DFT results

| compound | symmetry | system | functional | mean outward shift of the defect site's first shell of neighbours [Å] | largest shift of a host atom [Å] |
|---|---|---|---|---|---|
| C15 HfW2 | No. 227 | neutral hafnium vacancy defect (VHf), supercell of 24 atoms | PBEsol | -0.003 | 0.005 |
| Zn6S2Se3Te | No. 156 | neutral zinc vacancy defect (VZn) (site 5 of 6), supercell of 36 atoms | PBEsol | -0.243 | 0.290 |
| ordered In0.5Ga0.5N | No. 115 | neutral indium vacancy defect (VIn), supercell of 32 atoms | PBEsol | 0.120 | 0.142 |
| TiVC2 | No. 123 | neutral titanium vacancy defect (Va_{Ti}), supercell of 32 atoms | PBEsol | 0.007 | 0.037 |
| Hf2TaS5Se | No. 156 | neutral sulfur vacancy defect (VS) (site 5 of 5), supercell of 36 atoms | PBE+D3(BJ) | 0.380 | 0.410 |
| TiNbSi4 | Amm2 | neutral Ti vacancy, 30-atom cell | r2SCAN | -0.101 | 0.167 |
| ordered Sn0.5Si0.5C | No. 156 | neutral carbon vacancy defect (VC) (site 4 of 6), supercell of 36 atoms | PBEsol | -0.109 | 0.146 |
| RhNiAs | P4/nmm | neutral Rh vacancy, 24-atom cell | PBEsol | -0.013 | 0.143 |